Computed values

Compound & Case & Method & Remark & F-Y distance after reaction between the atoms meant to be bonded [angstrom] & Length of the newly formed Si-O bond in the product [angstrom] \\
\hline
adsorbate-free Y$_2$O$_3$(111) (bixbyite) & ligand transfer O* + SiF4 → O-SiF3* + F*, which hands F to a top Y atom (originally bonded to 5 O), in-plane supercell area: 1.94 nm2 & r2SCAN+rVV10 & the ligand ends on another atom & 4.22 & 1.59 \\